r2SCAN gives RbLiRhF6 in P312 a maximum local spin moment of 0.657 Bohr magnetons.
HISS gives Li3 Ni2 O6 Sb1 (010) in No. 12 (4.5 Å thin film) a maximum local spin moment of 1.694 Bohr magnetons.
r2SCAN predicts that Cs1 K3 Ni1 O4 in No. 8 has a maximum local spin moment of 0.966 Bohr magnetons and a ΔH_mix relative to Cs4NiO4 (C2/m) and K4NiO4 (C2/m) of 12.53 meV atom⁻¹.
r2SCAN predicts that a 2D form of Fe1 O6 Pd2 in No. 162 (3L) has a maximum local spin moment of 3.454 Bohr magnetons.
r2SCAN+rVV10 gives Cr2 Fe1 K1 O8 in No. 12 (remark: not the ground state) a maximum local spin moment of 3.987 Bohr magnetons.
SCAN predicts that Cr1 Cu1 S2 (11-20) in No. 160 (5.2 Å thin film) has a maximum local spin moment of 3.224 Bohr magnetons.
vdW-DF gives ZnIrF6 in R-3 a maximum local spin moment of 0.661 Bohr magnetons.
HSE06 gives LuVO3 perovskite (100) (8.3 Å thin film) (remark: doubtful: the result may have an error that comes from the set-up or the analysis) a maximum local spin moment of 1.617 Bohr magnetons.
HISS predicts that a Mn_Fe center in Co3 Fe1 Ga2 in No. 164 (doped with 25% manganese) has a maximum local spin moment of 3.775 Bohr magnetons.
PBEsol predicts that a La_Np center in fluorite NpO2 (sublattice concentration 1/8) has a maximum local spin moment of 2.555 Bohr magnetons.
SOGGA gives Cl3 I3 Ti2 in No. 38 a maximum local spin moment of 0.000 Bohr magnetons.
HSE06 predicts that the (110) surface of Pd2NiAu in P4/mmm (3.9 Å film) has a maximum local spin moment of 1.522 Bohr magnetons.
MS2 predicts that Cr1 Fe1 Si1 (110) in No. 216 (5.6 Å thin film) (remark: doubtful) has a maximum local spin moment of 2.664 Bohr magnetons.
PBEsol predicts that a Te_Br center (site 1 of 2) in Au1 Br3 Cs4 in No. 65 (sublattice concentration 1/12) (remark: doubtful: two programs disagree under PBEsol) has a maximum local spin moment of 0.719 Bohr magnetons.
HSE06 predicts that Al1 Na1 O6 Ta1 Ti1 in No. 146 has a maximum local spin moment of 0.707 Bohr magnetons.
PBEsol gives C substituting for N in Ba2NH in P-3m1 (1 in 9) (remark: doubtful: two programs disagree under PBEsol) a maximum local spin moment of 0.366 Bohr magnetons.